{"compound": "orthorhombic cadmium(II) telluride(1 0 0)", "space_group": "Pnma, orthorhombic", "system": "14.1 Å film", "expt.": "bulk CdTe (F-43m): band gap 1.44 eV (298 K)", "method": "sX-LDA", "theoretical band-gap energy [eV]": 1.19}
{"compound": "monoclinic trinickel tetraselenide", "method": "DFT (PBEsol)", "DOS within ~0.2 eV of E_F [states/eV per atom]": 0.545}